Calculated properties

According to HSE06 hybrid DFT, Be at a substitutional site next to Be at a substitutional site in C in Fd-3m (charge +1, spin 1/2, about Cs symmetry, nucleus: C with 3 C at 1.50 to 1.53 Å and 1 Be at 1.86 Å, 2.71 Å from the atom with the most spin, mean of 2 alike) has a smallest-magnitude principal value of the ¹³C hyperfine tensor of 23.9 MHz, a middle principal component of the carbon-13 HFC tensor (ordered by magnitude) of 24.3 MHz, a largest-magnitude principal value of the ¹³C hyperfine tensor of 66.4 MHz and a core polarisation term of the ¹³C isotropic HFCC of -15.7 MHz.